First-principles data

Formula & Case & Method & Remark & Result \\
\hline
short-circuited TiN(111)/Hf0.5Zr0.5O2(001)/TiN(111) capacitor with a polar Pca2_1 film and Ti-terminated electrodes & 8 cation planes thick, ordered alloy, rock-salt TiN strained to fit the film, abrupt single-domain model, polarization counted from cubic fluorite, polarized from bottom to top, with one added O atom in the top electrode, one per 79 Å², neutral cell & r²SCAN+rVV10 & not checked against measurements; an electrode reconstructed; the defect may be spread over several sites; the film became distorted at an interface & E_f of the added O vs. O2 at 0 K (uncorrected) -5.06 eV; net electrons gained by the bottom electrode's host atoms from the defect (QTAIM) 0.08; net electrons gained by the top electrode's host atoms from the defect (QTAIM) -0.71; Bader charge of the added O -1.46 e; depth of the added O past the electrode's first metal plane 1.07 Å \\
short-circuited Ru(0001)/Pca2_1-Hf0.5Zr0.5O2(111)/Ru(0001) heterostructure & 6 cation planes thick, ordered alloy, hcp Ru strained to fit the film, abrupt single-domain model, polarization counted from cubic fluorite, polarized from bottom to top, with one added O atom just above cation plane 4 from the bottom (by its place in the cubic fluorite), one per 45 Å², neutral cell & RPBE on r²SCAN+rVV10 geometries & not checked against measurements; the added atom left the layer that it was put in & E_f of the added O vs. O2 at 0 K (uncorrected) -2.68 eV \\